1. a free-standing (001) film of 3 cation layers cut from polar orthorhombic (Pca21) HfO2, polar axis c, with 1 × (OH⁻ added on the positive face and H⁺ added on the negative face) per 26 Å² cell: one-shot HSE06 on r2SCAN+rVV10 orbitals and geometries (remark: not checked against measurements; the bare film is only metastable) total-energy change per pair of compensating surface charges, relative to the bare film, with H2O consumed (negative if favored) -3.305 eV
2. unsupported 8-cation-layer (011) slab cleaved from ferroelectric o-ZrO2 (Pca21), polar axis ∥ c, 1×2 cell (76 Å²), OH⁻ adsorption on the (+) face and H⁺ adsorption on the (−) face, 3 each per cell: LDA on r2SCAN+rVV10 geometries (remark: not checked against measurements; includes the effect of the field from its faces' net charge; the bare film is only metastable; it may have no barrier to the lower form; only metastable) total-energy change per pair of compensating surface charges, relative to the bare film, with H2O consumed (negative if favored) -2.630 eV
3. a free-standing (011) film of 8 cation layers cut from polar orthorhombic (Pca21) Hf0.5Zr0.5O2, polar axis c, Hf and Zr in alternate planes, with 1 × (O replaced by N on the positive face and H⁺ added on the negative face) per 37 Å² cell: r2SCAN on r2SCAN+rVV10 geometries (remark: not checked against measurements; the bare film is only metastable) formation energy per surface charge pair from the bare film and NH3, with H2O as byproduct (negative values are favorable) 0.511 eV